- Be₂ZnCd₅S₈ [C2]: SG4 average electron effective mass 0.19 m_e
- ordered PbI₁.₅Br₀.₅ [P3̄m1], on the lattice of Ba2I3Br: optB88-vdW (remark: doubtful) harmonic average of the effective mass of holes over crystal directions 1.169 m_e
- MnFeNi₄Ga₂ [P4/mmm], +3% uniaxial strain along [001], other dimensions held: AM05 calculated band gap 0.0 eV
- Ga₇AsSb₆ [I4̄m2]: PET-OMAD-S (machine-learned potential) shear modulus (VRH average) 27.30 GPa, aggregate Young's modulus Y (VRH) 69.26 GPa, C11 91.79 GPa, C12 20.53 GPa, C13 37.68 GPa, C33 73.93 GPa